zincblende gallium arsenide (F-43m, no. 216), oxygen–nitrogen complex (O_As–N_As), charge +1, Cs symmetry, local vibrational mode: the 6th highest of 6
functional: r²SCAN
remark: may lie within the host's longitudinal optical band
KE(defect O)/KE(mode): 0.46
greater of the fractional contributions to the mode kinetic energy from the 2 Ga neighbours 2.02 Å away from the O of the defect: 0.09
kinetic energy fraction of the mode localized on the smaller contributor of the 2 Ga neighbors at 2.02 Å from the defect O: 0.09
kinetic energy fraction of the mode localized on a Ga neighbor at 2.01 Å from the defect O: 0.07
vibration angle of the defect's O atom from a ⟨111⟩ direction: 0 deg

Si-terminated NbSi₂(10-12) with one Nb atom 4.1 Å below the surface replaced by Pd
functional: RPBE on rescaled rev-vdW-DF2 geometries
remark: the same calculation in rev-vdW-DF2 missed its lab check on pure metals
E_f(Pd_Nb) with respect to solid Pd and Nb: 1.72 eV

wurtzite zinc oxide (P6₃mc, no. 186), lead-for-zinc substitution, zero net charge
functional: r2SCAN + T-matrix
remark: not checked against measurements
lowest resonance frequency of phonon scattering from scattering phase shifts, sharp and broad resonances alike: 1.4 THz

HfO2 on Si(001), added N atom (bonded to 3 Si at 1.83 to 1.86 Å; 1.0 Å into the Si from the interface) at a Si dangling bond (backed by three Si) with N in place of the Si (charge 0; 1.0 Å into the Si from the interface) in a stack
functional: HSE06
remark: one small model of the interface
ground-state IAO charge of N: -0.98 e

amorphous oxide with a metal composition of In:Ga:Zn = 5:1:3, Zn atom (bonded to 4 O at 1.90 to 1.99 Å), pristine structure from quench run 6
functional: r²SCAN
remark: such values missed their lab check; a learned potential made the glass
nuclear quadrupole coupling constant C_Q of ⁶⁷Zn: -16.0 MHz
η_Q: 0.57

tantalum nitride (P-62m, no. 189), Brᵢ migration, kick-out configuration with Br in place of N at the energy minimum, transport along the fastest axis [001], 1 bar Br₂ atmosphere, hypothetical dilute solution with no compound forming
functional: RPBE + harmonic transition-state theory on rescaled r2SCAN geometries and vibrations
remark: not checked against measurements; the small cell strains the interstitial, raising its energy; the small cell strains the saddle, raising its energy; one saddle of the network is mostly a move of host atoms, with an assumed prefactor; a lower path may have been missed
log10 permeability in atoms/(m·s) at 100 °C: -150.3
log10 permeability in atoms/(m·s) at 400 °C: -75.5
log10 permeability in atoms/(m·s) at 800 °C: -40.9

β-gallium oxide (C2/m, no. 12), titanium–beryllium complex (Ti_Ga–Be_Ga), charge +1, spin 1/2, on the Ga site with 4 O at a mean 1.84 Å and the Ga site with 6 O at a mean 2.00 Å, about Cs symmetry, nucleus: Ga with 6 O at 1.94 to 2.10 Å, 4.18 Å from the atom with the most spin, mean of 2 alike
functional: PBEsol on HSE06 geometries
⁶⁹Ga nuclear quadrupole coupling eQV_zz/h: 8.59 MHz
spin-up minus spin-down electron count in the atom's Voronoi cell: -0.001 electrons

restructured, hydroxylated tetragonal-phase SrTiO₃(001) slab, SrO-terminated, with OH bridging pairs of Sr and lattice OH, with 5.0 HCl per square nanometre adsorbed, 1.21 nm^2 surface supercell
functional: r2SCAN+rVV10
remark: a rebuilt layer, which a real surface needn't reach
average Bader atomic charge before the modification, for lifted surface Sr bonded to 3 of the added Cl: 1.63 e
mean Bader charge on the modified surface, lifted Sr bonded to 3 added Cl: 1.65 e
⟨d(Sr–O)⟩ before modification (unbroken back bonds, lifted surface Sr bound to 3 added Cl): 2.532 Å
mean d(Sr–O) of intact back bonds after modification (lifted surface Sr bearing 3 added Cl): 2.562 Å